Zr2Ga/c-BN (001) Schottky contact by r2SCAN with HSE06 band edges (remark: this method failed its lab check) → n-SBH 3.26 eV, p-SBH 2.52 eV
Au3In/3C-SiC (110) Schottky contact by r2SCAN with HSE06 band edges (remark: this method failed its lab check) → n-SBH 0.68 eV, p-SBH 1.54 eV